First-principles data

At the r2SCAN+rVV10 level, Pca2_1 HfO$_2$ with 12.5 cat.% Y filling consecutive cation layers one by one along the a axis and compensating V_O on 3.12% of O sites (zero stress, Hf$_{28}$Y$_4$O$_{62}$ supercell, homogeneous switching via Pbcm with O atoms crossing the cation planes) shows a volume per cation site (at the transition state) of 33.48 Å³ and a calculated band gap (at the transition state) of 3.95 eV. According to r2SCAN+rVV10, GaN (wurtzite) ((0001) film, equibiaxial strain -2% (tensile positive)) has a volume per cation site of 21.93 Å³, a c/a ratio of 1.678, a mean internal parameter u of 0.3715 and a mean in-plane stress (positive if tensile) of -9.8 GPa.